Computed values

Compound & Case & Method & Number of boron vacancies remaining & Number of nitrogen vacancies remaining & Final N_int + N_off-site + N_antisite & Number of atoms that replaced another atom of the same element & Final distance of the primary recoil atom from its original lattice site [angstrom] \\
\hline
BN & recoiling N atom, hexagonal BN structure, bonded to 3 B, 192-atom cell at 0 K, at r2SCAN+rVV10's lattice, kicked about 3° off [10-10], 57° from pointing at a bonded neighbour, on a line that passes 0.1 Å from the B atom 2.9 Å ahead, one trajectory after a recoil of 32.6 eV & r2SCAN molecular dynamics & 0.00 & 1 & 2 & 0.00 & 2.6 \\